Q: What does HSE06 on r²SCAN geometries give for an O atom (neighbours Zn at 1.93 Å (which has 4 O), Zn at 1.98 Å (4 O), Zn at 2.05 Å (4 O), In at 2.22 Å (6 O); 2.14 Å from the defect) at an O vacancy (charge +2; the missing O was bonded to 3 In and 1 Zn; nearest metals Zn at 1.7 Å, In at 2.6 Å, In at 2.7 Å, In at 2.8 Å and Zn at 3.2 Å) in indium zinc oxide (amorphous, 1 In per 3 Zn) (remark: such values missed their lab check; a learned potential made the glass; includes a lasting rearrangement of the glass)?
A: The ¹⁷O C_Q is 2.04 MHz and the electric-field-gradient (EFG) asymmetry η is 0.29.

Q: What does rev-vdW-DF2 give for an ordered monolayer of the thiol C11H24OS (R-SH → RS* + ½ H2, R = 11-hydroxyundecyl) on bare W(110) (3.54 molecules per nm², 1 per cell)?
A: The count of tail torsion angles in the gauche state is 0 per cell, the mean count of surface attachment bonds is 3 per molecule and the mean bonding distance between sulfur in the molecule and tungsten in the surface is 2.49 Å.

Task: estimate the LAK ΔSCF on r²SCAN geometries result for a Ga atom (neighbours O at 1.85, 1.86 and 1.88 Å; H at 1.59 Å; nearest metal Ga at 3.03 Å; 1.59 Å from the defect) at an O vacancy holding one H (charge -1; as H on metal; the missing O was bonded to 3 Ga; nearest metals Ga at 1.3 Å, Ga at 1.8 Å, Ga at 2.5 Å, Ga at 3.0 Å and Ga at 3.1 Å) in amorphous Ga2O3 (remark: not checked against measurements; a learned potential made the glass; metals trap two of the electrons, and in HSE06 such forms are almost never as stable as charge +1; without the cell's charged background, about 0.2 eV higher per unit of positive charge).
Answer: ΔBE(Ga 2p) relative to the Ga mean in the defect-free film 0.22 eV

Q: What does harmonic transition-state theory on rev-vdW-DF2 give for SiClCH3* → SiCH3* + Cl* on the Si-terminated Mo3Si(110) surface (remark: this method missed its lab check on barriers)?
A: The base-10 logarithm of the forward reaction rate constant in s⁻¹ at 200 °C is 10.0, the base-10 logarithm of the forward reaction rate constant in s⁻¹ at 300 °C is 10.6, the base-10 logarithm of the forward reaction rate constant in s⁻¹ at 400 °C is 11.0 and the log10(k_rev/s⁻¹) at 300 °C, per site at unit coverages is 9.9.

Task: estimate the r²SCAN+rVV10 result for NH3 on O-terminated TiN(111), with a full O layer occupying the next N layer's sites (1.08 intact molecules per nm²) (remark: an idealized termination).
Answer: shortest bond length between an N atom of the adsorbate and an Ti atom of the surface 2.21 Å and largest Δd(N-H) on adsorption 0.002 Å

Q: What does unimolecular rate theory on CCSD(T)//PBE0-D3(BJ) give for gaseous SiF2 (N2 bath gas at 100 Pa, reactant at 10 Pa) (remark: the same calculation in ωB97M-V missed its lab check on main-group rates)?
A: The upper bound on the total one-step unimolecular decomposition rate constant, as log10(k/s⁻¹), at 100 °C is -79.0, the upper bound on the total one-step unimolecular decomposition rate constant, as log10(k/s⁻¹), at 200 °C is -60.2, the upper bound on the total one-step unimolecular decomposition rate constant, as log10(k/s⁻¹), at 300 °C is -48.0 and the upper bound on the total one-step unimolecular decomposition rate constant, as log10(k/s⁻¹), at 400 °C is -39.5.

Q: What does HSE06 (relaxed in HSE06) give for O interstitial in low-density amorphous InGaZnO4 (5.53 g/cm³) (at a site where it rests at charge 0 as a peroxide ion, with O bonded to Ga at 1.86 Å, and O bonded to Zn at 2.12 Å, Zn at 2.14 Å, In at 2.22 Å, Fermi level at the conduction band minimum, against ½O2) (remark: a learned potential made the glass; not checked against measurements, and a related check on crystals missed; one site in one model; the glass itself moved as HSE06 relaxed it)?
A: The E_f (q = 0) is 0.74 eV and the E_f (q = -2) is -0.65 eV.

Task: estimate the harmonic transition-state theory on RPBE//rev-vdW-DF2 result for CH3NC(CH3)NCH* + O* → CH3NC(CH3)NC* + OH* on Rh(111).
Answer: log10 of the forward rate constant in site⁻¹ s⁻¹ at 200 °C and unit coverages -0.9, log10 of the forward rate constant in site⁻¹ s⁻¹ at 300 °C and unit coverages 1.7, log10 of the forward rate constant in site⁻¹ s⁻¹ at 400 °C and unit coverages 3.5 and log10(k_rev/s⁻¹) at 300 °C, per site at unit coverages 0.1